Computed values

[PBEsol] Na3H2At [No. 139], -2% biaxial strain in the (001) plane (remark: without LO-TO splitting): highest-frequency Γ mode without LO–TO splitting = 758 1/cm
[SevenNet-l3i5 (machine-learned potential)] Li2MnSnSe4 [No. 82], -3% biaxial strain in the (001) plane: highest zone-center phonon frequency of the computed cell = 336.2 1/cm, strain energy per atom = 4.900 meV/atom, half-trace of the in-plane stress tensor (compression negative) = -1.024 GPa